Computed values

GaN, layered hexagonal, buckling suppressed by constraint, Sc dopant on 33.3% of cation sites, on a wurtzite-phase (0001) template at -2% epitaxial strain, single quasirandom Ga₃₂Sc₁₆N₄₈ supercell
functional: r²SCAN+rVV10
effective coordination number of Ga: 3.1
mean bond length of Ga: 1.830 Å
effective coordination number of Sc: 3.8
mean bond length of Sc: 2.011 Å
effective coordination number of N: 3.1
mean bond length of N: 1.873 Å